First-principles data

O-containing (21-31) twin boundary (TB) in HCP Ru, with 1.07 solute atoms per square nanometre
functional: r²SCAN
remark: this method missed its lab check
segregation energy at the most stable site, relative to the most stable site in bulk Ru (negative = bound): -2.07 eV